Simulation summary

SrNiF6 (P42/mcm) by the RPA on formation and cohesion (on r2SCAN's orbitals) -> cohesive energy in the random-phase approximation 3.74 eV per atom, E_f (RPA) -2.47 eV per atom